Simulation summary

r2SCAN with HSE06 band edges predicts that an interstitial lithium atom in NaI₃O₈ (space group P-4, #81) (in equilibrium with the phases into which the crystal would decompose) (remark: further charges may be stable) has a formation energy with the Fermi level at midgap of 1.28 eV.
HSE gives the (10-10) surface plane of Tb₃WO₆(BO₃) (space group P6₃, #173) (O termination above O and O, from the bulk band edges) (remark: 4f levels left out) an electron affinity of 3.88 eV.
r2SCAN with HSE06 band edges predicts that a vacant sodium site in NaY(PO₄)F (space group C2/m, #12) (remark: further charges may be stable) has an unpaired-spin count for q = 0 of 1 and an unpaired-spin count for q = -1 of 0.00.
r2SCAN+rVV10 predicts that the (110) surface of Cd3BeSe4 (space group P-43m) (ending in Se over 2 Cd and, on the other side, ending in CdBeSe2 over Se) has a mean surface energy γ of 0.49 J/m² and an average isotropic surface stress (positive = tensile) of 0.3 N/m.
r2SCAN with HSE06 band edges predicts that B vacancy in Y(BH4)3 (space group Fm-3c) has an unpaired-spin count for q = +1 of 0.00, an unpaired-spin count for q = 0 of 1 and an unpaired-spin count for q = -1 of 0.00.
r²SCAN gives the (112) surface plane of D022 NbGa₃ (NbGa₃ termination above NbGa₃) a scalar surface stress ½ Tr f (positive if tensile) of 3.1 N/m.
HSE gives a nitrogen-on-sulfur substitution adjacent to a vacant molybdenum site in 2H-MoS₂ (space group P6₃/mmc, #194) (remark: the host may rearrange around N_S–v_Mo(-2); N_S–v_Mo can rearrange into a lower defect) an association energy (positive = bound) for N_{S}[−1] + Va_{Mo}[−1] → (N_{S}–Va_{Mo})[−2] of 0.08 eV.
r²SCAN predicts that the (201) surface plane of Th₃Si₂ (space group P4/mbm, #127) (Si termination above Th) has a surface energy per unit area of 1.31 J/m².
HSE predicts that the (011) surface plane of ZrSnF₆ (space group P2/c, #13) (F termination above F and ZrF, from the bulk band edges) has an ionization potential (IP) of 8.01 eV.
HSE predicts that the (100) surface plane of PbAl₂O₄ (space group Ama2, #40) (a half layer of PbO termination above AlO, from the bulk band edges) has an ionization potential (IP) of 7.61 eV.
HSE predicts that a zirconium-on-silicon substitution adjacent to an interstitial copper atom in α-quartz SiO₂ (space group P3₂21, #154) (remark: shallow levels aren't counted) has a maximum stable charge of 2 e.
HSE gives a gallium-on-aluminum substitution adjacent to a vacant oxygen site in theta-Al₂O₃ a metastable (+1/0) charge transition level above the VBM of 2.50 eV and a metastable donor ionization energy (+1/0) of 4.07 eV.